[rev-vdW-DF2] BiSb3SeTe5 in #6: energy of mixing from Sb4SeTe5 and Bi4SeTe5 in the P2/m structure = 2.524 meV/atom
[B3LYP] Bi2Sb2SeTe5 in #10 (remark: doubtful: it includes the strain energy of another functional's geometry): energy of mixing from Sb4SeTe5 and Bi4SeTe5 in the P2/m structure = 4.811 meV/atom